First-principles data

FeNi4Al in C2/m
functional: PBEsol+SOC
density of states within about 0.2 eV of the Fermi energy: 0.845 states/eV per atom
largest atomic spin magnetic moment: 2.543 μB
magnitude of the largest atomic orbital magnetic moment: 0.041 μB

ordered InP0.5As0.5 in P-6m2, No. 187, (11-20) facet, 9.7 Å thick
functional: HSE06
remark: doubtful
density of states within about 0.2 eV of the Fermi energy: 0.277 states/eV per atom

FeCo2Pt in P4mm, (110) surface, 3.7 Å film
functional: r²SCAN
density of states within about 0.2 eV of the Fermi energy: 0.750 states/eV per atom
spin polarisation in the vicinity of the Fermi level: -60.76 %
largest atomic spin magnetic moment: 3.178 μB

YPd2Si in P63/mmc, No. 194, (10-10) facet, 3.7 Å thick
functional: AM05
density of states within about 0.2 eV of the Fermi energy: 0.644 states/eV per atom

Ta2Mo5 in R-3m, No. 166, (0001) facet, 19.3 Å thick
functional: HSEsol+SOC
density of states within about 0.2 eV of the Fermi energy: 0.435 states/eV per atom

Y2GeSb in Cmcm, No. 63
functional: LDA
density of states within about 0.2 eV of the Fermi energy: 0.374 states/eV per atom

TaBSe in R-3m, No. 166, freestanding sheet, 2-layer stack
functional: LDA
density of states within about 0.2 eV of the Fermi energy: 0.210 states/eV per atom

W in Pm-3n, No. 223, (311) facet, 4.4 Å thick
functional: HSE06
density of states within about 0.2 eV of the Fermi energy: 0.609 states/eV per atom

HfAuAg in P4/mmm, No. 123, (110) facet, 9.9 Å thick
functional: HSE06
density of states within about 0.2 eV of the Fermi energy: 0.304 states/eV per atom

Hf2Ti3Ge4 in P21/c, No. 14, (100) facet, 12.9 Å thick
functional: PBEsol
density of states within about 0.2 eV of the Fermi energy: 0.738 states/eV per atom

HfPd5In4 in P4/mmm, No. 123, (110) facet, 4.7 Å thick
functional: PBEsol
density of states within about 0.2 eV of the Fermi energy: 0.529 states/eV per atom

TaWCr2 in Fm-3m, No. 225, (110) facet, 4.3 Å thick
functional: PBEsol
density of states within about 0.2 eV of the Fermi energy: 1.332 states/eV per atom